DFT results

BaZrSe₃ (barium zirconium selenide) (space group Pnma); r2SCAN+rVV10; weight loss as selenium in the first decomposition step 12.7 %
Mg₃CaSe₄ (space group P3m1); DFT-r2SCAN; weight loss as selenium in the first decomposition step 55.2 %